CuMnFeS₃ [Cm, monoclinic]; r²SCAN; magnetization M: 0.00 μ_B/atom
ScInTe₂ [R3̄m, rhombohedral]; r2SCAN+rVV10; magnetization M: 0.00 μ_B/atom
Hf₅HgF₂ [P3m1, trigonal]; r2SCAN+rVV10; magnetization M: 0.00 μ_B/atom
RbSnI₃ [P2₁3, cubic]; r2SCAN+rVV10; magnetization M: 0.00 μ_B/atom
TmZrPd₄Sn₂ [R3̄m, rhombohedral]; GGA-PBE (remark: 4f moments left out); magnetization M: 0.00 μ_B/atom
Ca₄OCl₆ [P6₃mc, hexagonal]; r²SCAN; magnetization M: 0.00 μ_B/atom
LaCuO₂ [Pa3̄, cubic]; GGA-PBE; magnetization M: 0.00 μ_B/atom
BaTmFe4O7 [C2]; r2SCAN+U (remark: 4f moments left out); magnetization M: 0.00 μ_B/atom